{"formula": "MgO8V3", "sg": "No. 15", "xc": "r2SCAN+U and HSE06", "static dielectric constant ε0": 11}
{"formula": "layered LiCoO2", "sg": "R-3m", "xc": "r2SCAN+U", "F_vib including zero-point energy at 50 K [meV/atom]": 81, "F_vib including zero-point energy at 100 K [meV/atom]": 80, "F_vib including zero-point energy at 200 K [meV/atom]": 76, "F_vib including zero-point energy at 298 K [meV/atom]": 67, "F_vib including zero-point energy at 600 K [meV/atom]": 3, "F_vib including zero-point energy at 1000 K [meV/atom]": -134}